Simulation summary

r2SCAN meta-GGA predicts that BaYCuTe3 [Cmcm] has a lowest mode Grüneisen parameter among Γ-point phonons above 50 cm⁻¹ of 0.51, a Grüneisen parameter γ of the highest Γ-point mode of 1.07, a dω/dP of the highest-frequency Γ-point mode of 4.79 cm⁻¹ per GPa, a frequency of the highest optical mode at q = 0 neglecting LO–TO splitting of 172 cm⁻¹, a pressure derivative of the highest Raman-active phonon frequency of 4.03 cm⁻¹ per GPa and a B (hydrostatic compression) of 39 GPa. r2SCAN meta-GGA predicts that La<sub>2</sub>CdGe<sub>3</sub> [Pnma] has a lowest mode Grüneisen parameter among Γ-point phonons above 50 cm⁻¹ of 0.94, a Grüneisen parameter γ of the highest Γ-point mode of 1.26, a dω/dP of the highest-frequency Γ-point mode of 4.37 cm⁻¹ per GPa, a frequency of the highest optical mode at q = 0 neglecting LO–TO splitting of 234 cm⁻¹, a pressure coefficient of the highest-frequency Raman mode of 4.39 cm⁻¹ per GPa and a B (hydrostatic compression) of 67 GPa. r2SCAN meta-GGA predicts that CoIn<sub>2</sub>Si<sub>2</sub> [C2/m] has a lowest mode Grüneisen parameter among Γ-point phonons above 50 cm⁻¹ of -0.43, a Grüneisen parameter γ of the highest Γ-point mode of 0.59, a dω/dP of the highest-frequency Γ-point mode of 2.69 cm⁻¹ per GPa, a frequency of the highest optical mode at q = 0 neglecting LO–TO splitting of 375 cm⁻¹, a pressure coefficient of the highest-frequency Raman mode of 2.69 cm⁻¹ per GPa and a B (hydrostatic compression) of 83 GPa. r2SCAN meta-GGA gives CaCo<sub>2</sub>Si<sub>2</sub> [I4/mmm] a lowest mode Grüneisen parameter among Γ-point phonons above 50 cm⁻¹ of 0.85, a Grüneisen parameter γ of the highest Γ-point mode of 1.12, a dω/dP of the highest-frequency Γ-point mode of 3.84 cm⁻¹ per GPa, a frequency of the highest optical mode at q = 0 neglecting LO–TO splitting of 401 cm⁻¹, a pressure coefficient of the highest-frequency Raman mode of 3.84 cm⁻¹ per GPa and a B (hydrostatic compression) of 117 GPa.